Computed values

compound & case & functional & remark & potential energy gain after 40.2 fs [eV] & potential energy gain after 49.2 fs [eV] & potential energy gain after 58.2 fs [eV] & potential energy gain after 67.2 fs [eV] & potential energy gain after 85.2 fs [eV] & potential energy gain after 94.2 fs [eV] \\
\hline
initially bare monoclinic HfO2(-111), after adding 5.3 HF per nm² & one impact of a neutral 25 eV Ar atom, normally incident, aimed 1.68 Å from H at depth 0.8 Å and 1.51 Å from O at depth 1.7 Å, substrate temperature 0 K, depths relative to the highest substrate atom, negative above it & r2SCAN molecular dynamics & the total energy wasn't well conserved; one trajectory, not a mean & 5.73 & 5.75 & 7.06 & 7.99 & 8.73 & 9.45 \\